At the r2SCAN meta-GGA level, a neutral vacancy on the Al sublattice (V_Al) (site 2 of 2) in Sc12ZrAl3 [P4/mmm] (32-atom simulation cell) shows a density of states within about 0.4 eV of the Fermi level of 1.391 states/eV per atom.

According to GGA-PBEsol, Ba2Mg3In4Al [P-4m2] has a density of states within about 0.4 eV of the Fermi level of 0.444 states/eV per atom.